{"formula": "tetragonal TiSnO4(100) surface", "sg": "I-4m2, No. 119", "case": "3.9 Å thick film", "xc": "PBEsol+U", "IP [eV]": 7.76}
{"formula": "hexagonal-diamond Ge(11-20) surface", "sg": "P63/mmc, No. 194", "case": "H-terminated 6.1 Å slab", "xc": "DFT-PBEsol", "IP [eV]": 4.95}
{"formula": "trigonal Ga3PAsSb(11-20) surface", "sg": "P3m1, No. 156", "case": "4.1 Å thick film", "xc": "PBE+D3(BJ)", "IP [eV]": 5.04}
{"formula": "α-CdSO4", "sg": "Pmn21", "case": "(100) surface, 6.5 Å film", "xc": "HSE06@PBE", "IP [eV]": 8.95}
{"formula": "monoclinic ordered Rb0.5K0.5LaTe2(010) surface", "sg": "C2/m, No. 12", "case": "4.7 Å thick film", "xc": "vdW-DF-cx", "IP [eV]": 4.82}
{"formula": "rock-salt CaS(001) surface", "case": "8.5 Å thick film", "xc": "AM05", "IP [eV]": 4.76}
{"formula": "2H-WSSe", "sg": "P63mc, No. 186", "case": "2D form, 1-layer slab", "xc": "DFT (LDA)", "remark": "doubtful", "IP [eV]": 5.33}
{"formula": "ordered Sc2S0.5Se1.5Te", "case": "2D form", "xc": "DFT-PBE", "IP [eV]": 5.46}